First-principles data

formula, space group, system, theory, strain energy per atom [meV/atom], ⟨σ∥⟩ (tension positive) [GPa]
TlCrF6 (thallium chromium fluoride), R-3, -0.75% biaxial strain in the (0001) plane, SevenNet-0 (machine-learned potential), 0.105, -0.138